Calculated properties

AgCu$_2$Pt (#187) | r2SCAN | density of states within about 0.2 eV of the Fermi level: 0.333 states/eV per atom | mean Fermi velocity: 9.254 10⁵ m/s | shear modulus (Hill average): 56.16 GPa | Young's modulus (Hill average): 151.2 GPa | elastic constant C11: 267.8 GPa | elastic constant C12: 134.6 GPa